First-principles data

According to HSE06, a Si dangling bond (backed by two Si and one O) with P in place of the Si near the interface of Al2O3 on Si(001) (0.6 Å into the Si from interface 1, the upper (001) face of Si against Al2O3) (remark: one site in one model; shallow levels aren't counted; the defect moves or rebonds away from this site) has a stable charge state at the Si VBM of 0.00 e and a stable charge state with the Fermi level at the conduction band minimum of Si of -2 e.
According to r2SCAN, an O atom (bonded to 1 In, 1 Ga and 1 Zn; to 1 In, 1 Ga and 2 Zn without the defect; 3.05 Å from the defect) at an O vacancy (charge +2; the missing O was bonded to 1 In and 2 Zn; nearest metals Zn at 1.9 Å, Zn at 2.3 Å, In at 2.4 Å, Zn at 3.3 Å and In at 3.3 Å) in a-InGaZnO4 model prepared by cooling at 270 K/ps (remark: not checked against measurements; a learned potential made the glass; without the cell's charged background, about 0.2 eV higher per unit of positive charge; with the core hole its sign may differ) has an O 1s BE shift (initial state only) vs. mean O BE of the defect-free film of 0.22 eV and an O 1s binding energy shift in the initial-state approximation, relative to the same atom without the defect of -0.01 eV.